Simulation summary

r2SCAN meta-GGA run on HfTiO4 [P21212], point defect Ta_Hf, 1 out of 4 (remark: doubtful: two programs disagree under PBEsol) finished: ΔE_sub = 2.52 eV
PBE+D3 run on SnSiGe2(11-20) [R3m], 4.1 Å thick hydrogen-passivated film finished: calculated lowest direct band-gap energy E_dir = 2.003 eV
PET-OMat-S+D3(BJ) (machine-learned potential) run on In2PAs [I-42d] finished: enthalpy of formation = -0.17 eV atom⁻¹
SevenNet-l3i5 (machine-learned potential) run on VTaO4(100) [I-4m2], thickness t = 7.7 Å finished: γ_surf = 0.76 J/m^2
DFT (PBE) run on InGaN2(110) [I-42d], thickness t = 3.4 Å finished: electron affinity = 4.12 eV
DFT (PBE) run on tetragonal Pt2Si(100), thickness t = 9.9 Å finished: average nearest-neighbor distance ⟨dNN⟩ = 2.461 Å, distance between the top and bottom atomic planes of the slab = 8.032 Å, shortest interatomic distance d_min = 2.428 Å
rev-vdW-DF2 run on CaSnF2I2 [P4mm], 2D sheet, 1-layer-thick film finished: average nearest-neighbor distance ⟨dNN⟩ = 2.708 Å, geometric thickness (center to center of the outermost atoms) = 6.035 Å, unit-cell edge length a = 4.043 Å
MACE-MPA-0 (machine-learned potential) run on Y3ScIn2N6 [Pmmm] finished: enthalpy of formation = -1.06 eV atom⁻¹